Simulation summary

compound	symmetry	case	functional	remark	result	experimental value
La2Ni2GeSi	P4mm	Ga substituting for Si, 1 in 4	DFT (PBEsol)	-	DOS near EF (about ±0.4 eV) 0.830 states/eV per atom	-
zinc blende cadmium telluride	F-43m	Si_Te center, site fraction 1/16	DD-r2SCANH	doubtful: the k-mesh, or the interpolation on it, may be too coarse	theoretical width of the largest electronic gap close to EF 0.886 eV; net spin magnetic moment per cell 2 μ_B; largest on-site spin moment 0.275 μ_B	undoped CdTe (cubic, F-43m): band gap 1.45 eV
tetragonal Fe5Ir(110) surface	P4/mmm	7.9 Å thick	DFT (PBEsol)	-	work function 5.03 eV	-
orthorhombic Ti2TaSi6(001) surface	C222	13.1 Å thick	HSE03	-	work function 3.86 eV	-